r²SCAN gives the hexagonal TiW4C5(10-12) surface in P-6m2 a surface formation energy of 3.61 J m-2.
r2SCAN+rVV10 predicts that CsNaMoO4 in F-43m has a formation energy from the elements of -2.18 eV/atom.
r²SCAN predicts that the tetragonal Y3Bi2O(001) surface in P4/nmm has a r²SCAN adsorption energy E_ads of molecularly adsorbed H2 of -0.19 eV.
r²SCAN gives orthorhombic Hf3ZnO in Cmcm a bulk modulus K of 161 GPa.
r²SCAN predicts that ScZrN2 in P4/mmm has a ρ of 5.83 g/cc, an E_hull (compound itself excluded from the hull) of -7 meV atom⁻¹, an energy of cohesion of 6.93 eV/atom and a DOS(E_F) of 0.21 per eV per atom.
HSE predicts that tetragonal BaLa2Co2ThO8 in P4/mmm has a formation energy from the elements of -2.88 eV/atom.
r2SCAN+rVV10 predicts that orthorhombic IrPt4Cu9Ga2 in Cmmm has a cell volume per atom of 12.9 Å^3/atom.
r²SCAN predicts that Sc2IF5 in Cmmm has a formation energy from the elements of -3.77 eV/atom.
HSE predicts that BaLu2O4 in Pnma has a magnetic moment per atom of 0.00 μB per atom.
r²SCAN gives the rhombohedral V2B5(0001) surface in R-3m a workfunction of 6.52 eV.
r2SCAN+U+rVV10 predicts that CuP2O6 in C2/c has a rigidity modulus of 35 GPa and an elastic modulus of 90 GPa.
HSE gives monoclinic Li3HgZn2In3S9 in Cm a theoretical energy gap including spin-orbit interaction of 2.63 eV.
r2SCAN+rVV10 predicts that the tetragonal Na3Li3Sb2(100) surface in P-4m2 has a surface formation energy of 0.52 J m-2.
HSE predicts that triclinic Zn5Al4S11 in P1 has a theoretical bandgap of 3.85 eV.
r²SCAN gives a neutral In vacancy in AuInSe2 in R-3m (In-rich) a formation energy of 3.09 eV.
r2SCAN+rVV10 gives trigonal YAgAsBr in P-3m1 a cell volume per atom of 25.4 Å^3/atom.